Computed values

| Formula | Case | Theory | Remark | Nearest-neighbor distance of the O atom, to Ti [Å] | Bader partial charge of O [e] |
|---|---|---|---|---|---|
| O interstitial in a stack of monoclinic HfO2(001) between two TiN(111) electrodes | 3.5 Å inside the electrode from interface 1, 6.3×10¹³ per cm² | DFT (r2SCAN) | one site in one model; the defect moves or rebonds away from this site; only metastable here | 2.18 | -1.46 |